First-principles data

the Si atom adsorbed on the Mo/Si-terminated C11b-MoSi2(110) surface (non-reconstructed surface) was studied in r2SCAN (remark: not checked against measurements; this ideal face wouldn't be stable in equilibrium), where its Vineyard attempt frequency (across [-110]) equals 16 THz and its magnitude of the saddle's imaginary frequency (across [-110]) equals 4.5 THz.
Complex of one Al atom on an Ir site and one Ir vacancy in Al3Ir intermetallic [P63/mmc] was studied in r2SCAN (remark: not checked against measurements; its lowest form is Al vacancy plus 2 × Al on Ir's site; a lower path may exist; may depend on the cell's size; may not be converged with the cell's size; the crystal distorts easily, so it may depend on the cell; an unusually large prefactor, for which the harmonic approximation is untested), where its Vineyard attempt frequency (along c) equals 530000 THz.
the Pd vacancy on Si-terminated MnP-type PdSi(011) (ideal cut, lowest-energy termination) was studied in r2SCAN (remark: not checked against measurements; its lowest form is Si vacancy plus Si on Pd's site; a lower path may exist; this ideal face wouldn't be stable in equilibrium), where its Vineyard attempt frequency (along [100]) equals 110 THz and its magnitude of the saddle's imaginary frequency (along [100]) equals 1.9 THz.
the Si vacancy on Si-terminated C11b WSi2(101) (ideal cut, lowest-energy termination) was studied in r2SCAN (remark: not checked against measurements; this ideal face wouldn't be stable in equilibrium), where its Vineyard attempt frequency (along [010]) equals 32 THz and its magnitude of the saddle's imaginary frequency (along [010]) equals 4.5 THz.